Simulation summary

In experiments on CuGaSe2 (I-42d), the band gap is 1.6 eV. CuAu-ordered CuGaSe2 was studied in HSE, where its calculated bandgap equals 0.98 eV.
CsRbTe (P4/nmm) (+3% biaxial strain in the (001) plane) was studied in r²SCAN, where its E_strain equals 5.928 meV/atom and its ⟨σ∥⟩ (tension positive) equals 0.560 GPa.